DFT results

When NiMg₁₅O₁₆ (#123) is calculated with r2SCAN+U, the formation energy from the elements is -2.94 eV per atom.

When In₂C₃Te₃ (#156) is calculated with r2SCAN+rVV10, the mass per unit volume is 5.39 g/cm³, the formation energy ΔEcp relative to the most competing phases is 33 meV/atom and the atomization energy per atom is 4.72 eV per atom.

We ran r²SCAN on the (311) facet of AlRe₂Ti (#225) and found that its vacuum work function is 4.04 eV.

We ran r2SCAN+U on VSbO4 (I41md) and found that its shear modulus G is 109 GPa and its elastic modulus is 281 GPa.

We ran r2SCAN+rVV10 on SnCd₄HgCs₂Se₈ (#15) and found that its shear modulus G is 10 GPa and its elastic modulus is 27 GPa.

We ran linear response in PBEsol on WMo3Re4 (Pmm2) and found that its electron-phonon coupling strength is 1.38.

We ran r²SCAN on Mo₄RhCr₃Cu₆O₂₄ (#1) and found that its bulk modulus K is 113 GPa.

When the (100) surface of Li5Cu4V3S12 (P222) is calculated with r²SCAN, the surface energy is 0.28 J m⁻².